DFT results

r²SCAN+rVV10 run on RbK₃Np₂Se₆ in #12 finished: nearest neighbours (Np–Se) = 2.68 Å, nearest neighbours (K–Se) = 3.13 Å, nearest neighbours (Rb–Se) = 3.28 Å
DFT (r2SCAN) run on Ni3Pt4 in R3 finished: nearest neighbours (Ni–Pt) = 2.61 Å